{"compound": "Si (silicon)", "system": "antimony–vacancy pair, charge -2, spin 1/2, about D3d symmetry, nucleus: Si with 4 Si at 2.35 to 2.36 Å, 3.92 Å from the atom with the most spin, mean of 12 alike", "method": "PBEsol on HSE06 geometries", "remark": "probably depends on the cell's size; sensitive to the k-mesh; rough, as it's sensitive to the k-mesh; the isotropic part lacks core polarization", "Fermi-contact hyperfine coupling a for silicon-29 [MHz]": -8.46, "b(²⁹Si) (A∥ = a + 2b) [MHz]": -0.43}